Calculated properties

B3 beryllium sulfide, +1.5% biaxial strain in the (111) plane by optPBE-vdW => atomic volume 15.0 Å³ per atom
C$_5$H$_4$P$_2$O$_3$Se$_2$ in P$\bar{1}$, triclinic, at 2 GPa by evGW0@PBEsol => theoretical E$_g$ (direct) 3.196 eV
intermetallic RuCu$_5$Al$_4$ in P3m1, trigonal by hybrid DFT (HSE06) => atomic volume 13.7 Å³ per atom
CGe$_{14}$Si in P3m1, trigonal by PET-OMat-S (machine-learned potential) => B$_0$ 62 GPa
intermetallic Ti$_3$Fe$_2$Pd in P4/mmm, tetragonal by DFT (r2SCAN) => atomic volume 13.7 Å³ per atom
MgZrPd2 in P63/mmc by hybrid DFT (HSE06) => theoretical bandgap energy 0.00 eV
Zr$_3$AlSe (zirconium aluminum selenide) in Cmcm, orthorhombic by hybrid DFT (HSE06) => DOS within ~0.2 eV of E$_F$ 0.422 states/eV per atom
CrPt$_3$Se$_8$ (chromium platinum selenide) in C2/m, monoclinic by rSCAN => net magnetization 0.23 μ_B/atom
Pt2CuZn in Fm-3m by TM => formation enthalpy -0.37 eV atom⁻¹
Tl$_2$Ni$_3$SeS in R3m, rhombohedral by DFT (PBEsol) => DOS within ~0.2 eV of E$_F$ 0.666 states/eV per atom, G$_{VRH}$ 26.92 GPa, modulus of elasticity (Hill average) 71.94 GPa, stiffness matrix element C11 110.9 GPa, stiffness matrix element C12 67.95 GPa, stiffness matrix element C13 46.55 GPa
SrBaH$_2$Br$_4$ in P1, triclinic, P1 order with 58% unlike pairs by PET-OMat-S (machine-learned potential) => formation enthalpy -1.73 eV atom⁻¹
intermetallic MgSc$_3$Rh$_3$Zn$_2$ in Amm2, orthorhombic by DFT (r2SCAN) => atomic volume 17.2 Å³ per atom
rutile vanadium dioxide, -1.5% uniaxial strain along [110] by DFT-LDA => DOS within ~0.2 eV of E$_F$ 0.562 states/eV per atom, spin polarization near the Fermi level 77.16 %, largest on-site spin moment 0.969 Bohr magnetons
intermetallic Co$_5$Fe$_3$ in Pmmm, orthorhombic by PET-OMat-S (machine-learned potential) (remark: without LO-TO splitting) => highest Γ-point phonon frequency 292 cm^-1
Be$_3$CdS$_3$Se in Pmm2, orthorhombic by B3PW91 => theoretical bandgap energy 3.99 eV
Mo$_2$IrGe$_2$ (molybdenum iridium germanide) in P4/mbm, tetragonal by PBEsol+DMFT => theoretical bandgap energy 0.00 eV